compound; space group; system; method; remark; result
Li2TaNbO6; C2; -2.25% biaxial strain in the (001) plane; LDA; -; "ΔE vs. the undeformed cell 10.99 meV per atom; half-trace of the in-plane stress tensor (compression negative) -7.202 GPa"
orthorhombic lead zirconate (PbZrO3); Amm2; biaxially strained by +3% in the (100) plane, cell otherwise fixed; PBE; -; "ΔE vs. the undeformed cell 19.83 meV per atom; half-trace of the in-plane stress tensor (compression negative) 6.240 GPa"
monoclinic NbW2Mo2; Cm; +1.2% biaxial strain parallel to (001); PET-MAD-S 1.6 (machine-learned potential); -; "ΔE vs. the undeformed cell 4.904 meV per atom; half-trace of the in-plane stress tensor (compression negative) 4.041 GPa"
In3AlN4; C2/m; +2% uniaxial strain along [010], other dimensions held; PBE; -; "ΔE vs. the undeformed cell 4.467 meV per atom; longitudinal stress in uniaxial tension (+) or compression (−) 6.099 GPa"
Hf2TiNbN4; Pmn21; +2% biaxial strain in the (001) plane; PET-OMAD-S (machine-learned potential); -; "ΔE vs. the undeformed cell 13.39 meV per atom; half-trace of the in-plane stress tensor (compression negative) 9.791 GPa"
SnSiO4; C2; +3% biaxial strain in the (010) plane; LDA; -; "ΔE vs. the undeformed cell 1.289 meV per atom; half-trace of the in-plane stress tensor (compression negative) 0.633 GPa"
monoclinic Cd3Hg2S2Te3; Cm; +1.5% biaxial strain parallel to (001); r2SCAN; doubtful: it includes the strain energy of another functional's geometry; ΔE vs. the undeformed cell -4.119 meV per atom
monoclinic NaLiMn2O4; P2; ε_[001] = -2%, uniaxial; SevenNet-0+D3(BJ) (machine-learned potential); -; "ΔE vs. the undeformed cell 1.783 meV per atom; longitudinal stress in uniaxial tension (+) or compression (−) -2.798 GPa"
monoclinic Ta5NbN6; Cm; ε_[100] = +3%, uniaxial; PBEsol; -; "ΔE vs. the undeformed cell 13.57 meV per atom; longitudinal stress in uniaxial tension (+) or compression (−) 12.72 GPa"
monoclinic SnGeSiN4; Pm; +3% biaxial strain parallel to (100); PET-OMAD-S (machine-learned potential); -; "ΔE vs. the undeformed cell 19.75 meV per atom; half-trace of the in-plane stress tensor (compression negative) 7.885 GPa"
trigonal MgCd2S2Se; P3m1; -2.4% biaxial strain parallel to (11-20); MACE-MPA-0 (machine-learned potential); -; "ΔE vs. the undeformed cell 6.772 meV per atom; half-trace of the in-plane stress tensor (compression negative) -1.691 GPa"
CuI; -; sheet, -1.5% uniaxial strain in its plane, at right angles to a shortest lattice vector; PET-OMat-S (machine-learned potential); -; "ΔE vs. the undeformed cell 0.995 meV per atom; σ2D (uniaxial, tensile positive) -0.506 N/m"
orthorhombic BaAg2SnSe4; I222; ε_[001] = -1.5%, uniaxial; MACE-MPA-0+D3(BJ) (machine-learned potential); -; "ΔE vs. the undeformed cell 0.578 meV per atom; longitudinal stress in uniaxial tension (+) or compression (−) -0.463 GPa"
orthorhombic perovskite calcium titanate; -; +1% biaxial strain parallel to (001); SevenNet-l3i5 (machine-learned potential); -; "ΔE vs. the undeformed cell 2.134 meV per atom; half-trace of the in-plane stress tensor (compression negative) 2.963 GPa"
MoCo; R-3m; +1.5% biaxial strain in the (0001) plane; EAM (force field); -; "ΔE vs. the undeformed cell 4.331 meV per atom; half-trace of the in-plane stress tensor (compression negative) 3.160 GPa"
trigonal Pb6S5Se; P-3m1; +1.2% biaxial strain parallel to (0001); PBE; -; "ΔE vs. the undeformed cell 1.853 meV per atom; half-trace of the in-plane stress tensor (compression negative) 0.920 GPa"
rutile-type zirconia; -; -2.25% biaxial strain parallel to (001); rigid-ion Morse (force field); -; "ΔE vs. the undeformed cell 18.64 meV per atom; half-trace of the in-plane stress tensor (compression negative) -10.62 GPa"
tetragonal mercuric bromide (HgBr2); P4_2/nmc; -2% biaxial strain parallel to (001); PET-MAD-S 1.6+D3(BJ) (machine-learned potential); -; "ΔE vs. the undeformed cell 1.821 meV per atom; half-trace of the in-plane stress tensor (compression negative) -0.413 GPa"
PbTiO3; R3m; +2% uniaxial strain along [0001], other dimensions held; PBE; -; "ΔE vs. the undeformed cell 2.213 meV per atom; longitudinal stress in uniaxial tension (+) or compression (−) 2.941 GPa"
Ti2Nb2VN5; I4mm; +1% biaxial strain in the (100) plane; BLYP; doubtful; ΔE vs. the undeformed cell 2.531 meV per atom
wurtzite copper(I) chloride; -; under uniaxial strain of +2% in the [1-100] direction, other dimensions fixed; PET-OMat-S+D3(BJ) (machine-learned potential); -; "ΔE vs. the undeformed cell 1.619 meV per atom; longitudinal stress in uniaxial tension (+) or compression (−) 1.374 GPa"
monoclinic LiNiP2O7; C2; +0.8% biaxial strain parallel to (100); SevenNet-0 (machine-learned potential); -; "ΔE vs. the undeformed cell 0.520 meV per atom; half-trace of the in-plane stress tensor (compression negative) 0.954 GPa"
trigonal RhCo6Ni5; P3m1; ε_[0001] = -0.8%, uniaxial; MACE-MPA-0 (machine-learned potential); -; "ΔE vs. the undeformed cell 0.719 meV per atom; longitudinal stress in uniaxial tension (+) or compression (−) -2.559 GPa"
orthorhombic Ti2SiGe; Pmma; +4.5% biaxial strain parallel to (100); PET-MAD-S 1.6 (machine-learned potential); doubtful: it relaxed to a cell whose proportions differ from the given one's by over 8%; "ΔE vs. the undeformed cell 9.417 meV per atom; half-trace of the in-plane stress tensor (compression negative) 1.773 GPa"
hexagonal ZrMoP; P-62m; +1.6% biaxial strain parallel to (0001); optB88-vdW; doubtful: it includes the strain energy of another functional's geometry; ΔE vs. the undeformed cell -9.554 meV per atom
monoclinic WMoGe2Si2; Cm; biaxially strained by -3% in the (010) plane, cell otherwise fixed; SevenNet-l3i5 (machine-learned potential); -; "ΔE vs. the undeformed cell 41.71 meV per atom; half-trace of the in-plane stress tensor (compression negative) -16.27 GPa"
CuInPCl; I212121; +1% biaxial strain in the (001) plane; MACE-MPA-0 (machine-learned potential); doubtful: it relaxed to a cell whose proportions differ from the given one's by over 8%; "ΔE vs. the undeformed cell -2.587 meV per atom; half-trace of the in-plane stress tensor (compression negative) 0.679 GPa"
triclinic AlCu; P-1; ε_[001] = +2%, uniaxial; EAM (force field); -; "ΔE vs. the undeformed cell 3.146 meV per atom; longitudinal stress in uniaxial tension (+) or compression (−) 3.558 GPa"
WTi3O8; C2/m; -1% biaxial strain in the (001) plane; PET-OMat-S (machine-learned potential); -; "ΔE vs. the undeformed cell 1.918 meV per atom; half-trace of the in-plane stress tensor (compression negative) -2.797 GPa"
alpha-quartz silica; -; -1.2% biaxial strain parallel to (0001); PET-OMAD-S+D3(BJ) (machine-learned potential); -; "ΔE vs. the undeformed cell 0.914 meV per atom; half-trace of the in-plane stress tensor (compression negative) -1.020 GPa"
β-bismuth monoiodide; -; +3% biaxial strain parallel to (001); PET-MAD-S 1.6+D3(BJ) (machine-learned potential); -; "ΔE vs. the undeformed cell 6.571 meV per atom; half-trace of the in-plane stress tensor (compression negative) 0.817 GPa"
rhombohedral Cs4ZrSnI12; R-3m; +1.5% biaxial strain parallel to (11-20); PBE; -; "ΔE vs. the undeformed cell 0.818 meV per atom; half-trace of the in-plane stress tensor (compression negative) 0.187 GPa"